crystal & symmetry & case & theory & calculated E$_{gap}$ [eV] \\
\hline
trigonal CsPbBiCl$_{6}$ & P312, No. 149 & (11-20) surface plane, film thickness 7.3 Å & PBEsol+D3(BJ) & 3.66 \\